Calculated properties

According to r²SCAN+rVV10//rev-vdW-DF2, the reaction SiH2I2* → SiH2I* + I* on Si-terminated Mo3Si(110) precovered with 7.4 Br per nm² (1.35 nm² cell) (remark: the same calculation in rev-vdW-DF2 missed its lab check on clean surfaces' barriers; the layer rearranges into a higher form than its reference, and a lower one may exist) has an activation energy (E_a) relative to the adsorbed reactant state of 1.83 eV and an activation energy of the reverse reaction from the separately adsorbed products of 0.84 eV.

According to r²SCAN+rVV10//rev-vdW-DF2, CpRu(CO)2(C2H5)(ads) → CpRu(CO)2(C2H4)(ads) + H(ads) on Ru(10-15) at a C2H5 precoverage of 4.1 nm⁻² (A = 1.69 nm²) (remark: the same calculation in rev-vdW-DF2 missed its lab check on clean surfaces' barriers; it binds differently on the clean surface) has a difference in gas-referenced transition-state energy between the covered and clean surfaces (covered − clean) of 1.46 eV.

According to harmonic transition-state theory on rev-vdW-DF2, the reaction Hf(NH2)CpCl2* → Hf(HCl)Cp(NH)Cl* on Hf/N-terminated HfN(100) (remark: this method missed its lab check on barriers; probably too high; no saddle, and the path may rise further) has a log₁₀ of the forward rate constant k_f (s⁻¹) at 200 °C of -12.9, a log₁₀ of the forward rate constant k_f (s⁻¹) at 300 °C of -8.1, a log₁₀ of the forward rate constant k_f (s⁻¹) at 400 °C of -4.7 and a log10 k_r (s⁻¹) for the reverse reaction at 300 °C of 13.1.

According to PBEsol on HSE06 geometries, Mg_Al–Ca_Al in wurtzite aluminium nitride in No. 186 (charge +1, spin 3/2, about Cs symmetry, nucleus: Ca with 5 N at 2.20 to 2.75 Å, part of the defect, 2.2 Å from the atom with the most spin) (remark: a state with opposed spins is lower; the ground state is unsure) has a C_Q(⁴³Ca) of 2.61 MHz and a Voronoi atomic spin population ρ of 0.109 electrons.